crystal & symmetry & case & functional & result \\
\hline
Br2Cl3Cs3IRb3 & Cmm2, #35 & selenium-on-bromine substitution, on 1 of 6 sublattice sites & PBEsol & total spin moment per cell 1 Bohr magnetons \\
Ni2SbTe2 & P63/mmc, #194 & (11-20) face, d_slab = 3.9 Å & MACE-MPA-0 (machine-learned potential) & surface formation energy 0.6 J m-2 \\
rock-salt LiCl & Fm-3m & (001) surface, 7.7 Å film & LDA & electron affinity 1.6 eV \\
O2PbSn & P4/nmm, #129 & freestanding sheet, 1-layer & PBE+D3(BJ) & cleaving energy 0.5 J m-2 \\
F2LiRb & C2/c, #15 & (001) face, d_slab = 3.9 Å & PBEsol & surface formation energy 0.4 J m-2 \\
InNa & Pm-3m, #221 & (110) face, d_slab = 8.0 Å & PBE & surface formation energy 0.4 J m-2 \\
Ge5Si6Sn & P31m, #157 & - & GFN1-xTB (tight binding) & bulk modulus 77 GPa \\
Cl6GaTi & - & neutral titanium-site vacancy in a sheet, 32 atoms per supercell & PBEsol & electron affinity 5.7 eV \\